Crystal; Symmetry; Theory; Result
SrIrZn₃; C2/m; r2SCAN; states at Fermi level with spin-orbit coupling 0.46 per eV per atom
MnPt₅; Cmmm; r2SCAN; "reflectance (450 nm) 64 %; reflectance (550 nm) 66 %; reflectance (633 nm) 67 %; reflectance (650 nm) 67 %"
ZrNi₂Zn₃; P6/mmm; r2SCAN; volume 14.0 Å³ per atom
La₃(TeO₆)(BO₃); P6₃; r2SCAN; "mean Bader basin volume (La) 18.5 Å³; mean Bader basin volume (B) 1.5 Å³; mean Bader basin volume (Te) 8.6 Å³; mean Bader basin volume (O) 14.5 Å³"